Calculated properties

r2SCAN meta-GGA gives La2Ni4SnGe3 (P-4m2) an electronic density of states at the Fermi level N(EF) of 0.65 per eV per atom. r2SCAN meta-GGA predicts that orthorhombic Au₂PdAl (Fmmm, orthorhombic) has an electronic density of states at the Fermi level N(EF) of 0.29 per eV per atom. r2SCAN meta-GGA gives tetragonal TaNbS (P4/nmm, tetragonal) an electronic density of states at the Fermi level N(EF) of 0.64 per eV per atom. r2SCAN meta-GGA gives Ba2Zn4Sn3Bi (P-4m2) an electronic density of states at the Fermi level N(EF) of 0.20 per eV per atom.